Computed values

Within GGA-PBEsol, the vacancy–tungsten complex (V_Co–W_Co) in fluorite-type CoSi2 (in the lowest form on its migration path) (remark: not checked against measurements) is found to have a relaxation volume of 5.8 Å³. Within HSE, the phosphorus–oxygen complex (P_Si–O_C) in 3C-CSi (in its lowest form at each charge) (remark: the pair may not be bound; not checked against measurements) is found to have a relaxation volume (charge +2, Fermi level at the valence band top) of -0.5 Å³, a relaxation volume (charge +2, Fermi level at the conduction band bottom) of -1.4 Å³, a slope of the formation energy with tensile biaxial strain in the (001) plane (charge +2, Fermi level at the valence band top) of 10 meV/%, a slope of the formation energy with tensile strain under uniaxial stress along [110] (charge +2, Fermi level at the valence band top, minimum over orientations) of -61 meV/% and a slope of the formation energy with tensile strain under uniaxial stress along [110] (charge +2, Fermi level at the valence band top, maximum over orientations) of 72 meV/%. Within DD-r2SCAN, the oxygen–nitrogen complex (O_C–N_C) in diamond (C) (in its lowest form at each charge) is found to have a relaxation volume (charge 0) of 3.7 Å³, a slope of the formation energy with tensile biaxial strain in the (001) plane (charge 0, minimum over orientations) of -262 meV/%, a slope of the formation energy with tensile biaxial strain in the (001) plane (charge 0, maximum over orientations) of -54 meV/%, a slope of the formation energy with tensile strain under uniaxial stress along [110] (charge 0, minimum over orientations) of -171 meV/% and a slope of the formation energy with tensile strain under uniaxial stress along [110] (charge 0, maximum over orientations) of 107 meV/%. Off-center H on Ir's site in IrAl [Pm-3m] was studied in r²SCAN, where its relaxation volume (216-site supercell) equals -3.3 Å³, its distance from the defect atom to the nearest Ir atom equals 1.64 Å, its displacement of the H defect atom from the center of its site equals 1.36 Å and its Bader charge of the H defect atom equals -0.43 e. Within GGA-PBEsol, the vacancy–phosphorus complex (V_As–P_As) in gallium arsenide (GaAs) (in the lowest form on its migration path) (remark: a rival form or path lies close; the same calculation in r2SCAN missed its lab check) is found to have a relaxation volume (charge +1, Fermi level at the valence band top) of -15.1 Å³ and a relaxation volume (charge +1, Fermi level at the conduction band bottom) of 2.1 Å³. Within RPBE, tantalum substituting for copper (Ta_Cu) in θ-Al2Cu [I4/mcm] (remark: not checked against measurements) is found to have a relaxation volume of 14.4 Å³, a slope of the formation energy with tensile biaxial strain in the (001) plane of -103 meV/% and a slope of the formation energy with tensile strain under uniaxial stress along [100] of -33 meV/%. Within r²SCAN, an aluminum interstitial defect (Al_i) in Si (in the lowest form on its migration path) (remark: a rival form or path lies close; this method missed its lab check) is found to have a relaxation volume (charge +1, Fermi level at the valence band top) of 11.9 Å³ and a relaxation volume (charge +1, Fermi level at the conduction band bottom) of 9.1 Å³. Within r²SCAN, As on N's site next to a vacancy of Ga in wurtzite GaN [P63mc] (in its lowest form at each charge) (remark: not checked against measurements) is found to have a relaxation volume (charge -2, Fermi level at the valence band top) of 9.2 Å³, a relaxation volume (charge -2, Fermi level at the conduction band bottom) of -2.2 Å³, a slope of the formation energy with tensile biaxial strain in the (001) plane (charge -2, Fermi level at the valence band top) of -60 meV/%, a slope of the formation energy with tensile strain under uniaxial stress along [100] (charge -2, Fermi level at the valence band top, minimum over orientations) of -79 meV/% and a slope of the formation energy with tensile strain under uniaxial stress along [100] (charge -2, Fermi level at the valence band top, maximum over orientations) of 9 meV/%. Within DD-r2SCAN, tungsten substituting for hafnium (W_Hf) in monoclinic HfO2 [P21/c] (in its lowest form at each charge) (remark: not checked against measurements) is found to have a relaxation volume (charge +1, Fermi level at the valence band top) of -5.0 Å³ and a relaxation volume (charge +1, Fermi level at the conduction band bottom) of -3.8 Å³. N trapped at a vacancy in Hf [P63/mmc] (N next to 5 Hf) was studied in r²SCAN (remark: rough, from a coarse k-mesh), where its relaxation volume equals -3.2 Å³. Within r²SCAN, carbon substituting for silicon (C_Si) in C54-Si2Ti (remark: not checked against measurements) is found to have a relaxation volume of -6.4 Å³, a slope of the formation energy with tensile biaxial strain in the (001) plane of 69 meV/% and a slope of the formation energy with tensile strain under uniaxial stress along [100] of 20 meV/%. The hydrogen–hydrogen complex (H_i–H_i) in zinc telluride (ZnTe) (in its lowest form at each charge) was studied in r²SCAN (remark: not checked against measurements), where its relaxation volume (charge 0) equals 6.5 Å³, its slope of the formation energy with tensile biaxial strain in the (001) plane (charge 0, minimum over orientations) equals -23 meV/%, its slope of the formation energy with tensile biaxial strain in the (001) plane (charge 0, maximum over orientations) equals -16 meV/%, its slope of the formation energy with tensile strain under uniaxial stress along [110] (charge 0, minimum over orientations) equals -11 meV/% and its slope of the formation energy with tensile strain under uniaxial stress along [110] (charge 0, maximum over orientations) equals -8 meV/%.